| compound | case | method | axial stress at an applied strain of 18% [GPa] | axial stress at an applied strain of 18.75% [GPa] | axial stress at an applied strain of 19.5% [GPa] | axial stress at an applied strain of 21% [GPa] | axial stress at an applied strain of 24% [GPa] | axial stress at an applied strain of 27% [GPa] |
|---|---|---|---|---|---|---|---|---|
| defect-free fcc Ir | tension normal to (210) at 0 K, lateral lattice fixed, no shear, smallest cell so no slip is possible, tensile stress positive | r2SCAN | 48.3 | 48.2 | 48.2 | 48.1 | 48.0 | 48.0 |